DFT results

According to r2SCAN, NiNb4Se8 [#194] has a mean Bader charge (Ni) of 0.66 e, a mean Bader charge (Nb) of 1.43 e and a mean Bader charge (Se) of -0.80 e.